## KNaAg2GeS4 (F222), elements: Ag and Na
r2SCAN+rVV10 results
energy cost of the most favourable interchange of one silver atom and one sodium atom: 0.53 eV

## Mg₃Sc₄O₉ (R3)
HSE06 results
computed direct band gap: 6.03 eV

## InGaAsP (R3m)
G0W0 with spin-orbit coupling results
computed energy gap: 0.68 eV

## SmFe₄Al₈ (I4/mmm)
r²SCAN results
remark: 4f moments left out; the magnetic order is undecided
largest site-resolved magnetic moment: 2.05 μ_B
magnetization: 0.44 T
abs((N_↑ − N_↓)/(N_↑ + N_↓)) at EF: 43 %
energetic preference for ferromagnetism over the lowest-lying alternative ordering: 4 meV per magnetic atom

## MgTi5N6 (C2/m), (10-1) surface, slab: large
the study of adsorption in BEEF-vdW (on RPBE's structures) results
Bayesian error estimate for the CO adsorption energy (BEEF-vdW): 0.16 eV

## CaMgZn (Amm2), (102) surface
r²SCAN results
surface formation energy: 0.74 J m⁻²

## Zn5TeSe4 (I-4), (100) surface
r2SCAN+rVV10 results
surface formation energy: 0.65 J m⁻²

## Nb₈Mo₇SbO₃₂ (Fmmm)
r2SCAN+U results
computed energy gap: 0.00 eV

## LaHfF7 (P21)
r²SCAN results
separation between the STH level and the top of the valence band: 4.71 eV
self-trapping energy of the hole polaron: 2.121 eV

## ZnTiNb₂O₈ (C2/c)
HSE06 results
computed energy gap: 4.50 eV

## W5Si3-type V₅Si₃
r²SCAN results
elongation of the Wulff shape: 1
flatness of the minimum-surface-energy crystal shape: 1.119
fraction of the Wulff shape covered by the predominant {hkl} family: 28 %
Wulff-averaged surface energy: 2.61 J m⁻²
formation energy of a 5-nanometer particle: -0.366 eV per atom
Wadell sphericity of the Wulff polyhedron: 0.98

## Mo3Co3N (Fd-3m)
r²SCAN results
enthalpy of formation: -0.14 eV per atom